Simulation summary

Mg2CdZnS4 in I-42m was studied in r2SCAN+rVV10, where its shear modulus equals 22 GPa and its Young's modulus equals 59 GPa.